{"compound": "fluorine-terminated m-HfO2(-111) with a F surface density of 18.3 nm⁻²", "system": "reaction Hf* + 4 F* + 2 Hhfac(g) → Hf vacancy + HfF2(hfac)2(g) + 2 HF(g) at a top Hf atom (originally bonded to 6 F; already out on the surface, 6.3 Å from its lattice site), on a reconstructed surface, cell area 1.31 nm²", "method": "rev-vdW-DF2//r2SCAN+rVV10", "remark": "r2SCAN+rVV10 missed its lab check on which materials etch; the surface has many rebuilt forms, and lower ones may exist; the surface is metastable, as it has a lower form", "overall reaction energy per atom removed [eV]": 1.72}